First-principles data

Q: What does r²SCAN+rVV10 give for the reaction Zn-O + H2O → Zn-OH + H-O of one molecule with one Zn-O bond in InGaZnO₄ in non-crystalline form (at one 2.05 Å bond picked for a low transition state, with the attacked Zn bonded to 4 O, and the leaving O to 2 Ga and 2 Zn at angles of 99°, 113° and 126° to the bond, at the transition state) (remark: a learned potential made the glass; other bonds change too)?
A: The Bader atomic charge Q of the attacked zinc centre is 1.31 e, the net Bader charge on the departing O is -1.34 e, the Bader charge of the oxygen from the molecule is -1.31 e and the AIM charge on the hydrogen atom being transferred is 0.66 e.